When the band of the antisymmetric deformation of CH3 bonded to Si (6 modes per cell) at the reacting site after the step Si-H* + SiMe3(NMe2) → Si-SiMe3* + HNMe2 on 2×1-reconstructed (100) face of silicon with one hydrogen atom chemisorbed on every dimer atom (1.2 nm² cell) is calculated with rev-vdW-DF2 (remark: the product may have lower forms), the intensity-weighted average harmonic wavenumber is 1399 cm-1.
When a N–C defect pair (NO–CO) in alpha-quartz SiO2 in P3_221 (charge +1, C1 symmetry, local vibrational mode: the highest of 2, mainly a stretch of N-C) is calculated with r²SCAN (remark: its lab check passed, but had no case like this), the harmonic vibrational frequency is 1390 cm-1, the localised-mode wavenumber in the harmonic approximation for ¹⁵N rather than ¹⁴N on the defect's N site is 1369 cm-1 and the harmonic frequency with ¹³C substituted for ¹²C at the defect C atom is 1360 cm-1.